Calculated properties

formula  symmetry  theory  result
Sr₂ScGaO₅  #46  r2SCAN+rVV10  mean atomic volume 14.0 Å^3/atom
MgTi₄N₅  #71  phonons alone in r2SCAN, at 300 K  electron mean free path λ at 300 K (r2SCAN, with any SOC correction) 3.8 nm; phonon-limited electrical resistivity at 300 K 33.75 micro-ohm cm
Li2CaGeO4  I-42m  HSE  calculated bandgap energy 6.17 eV
three-layer Aurivillius La₂Bi₂Ti₃O₁₂  -  HSE  calculated bandgap energy 3.54 eV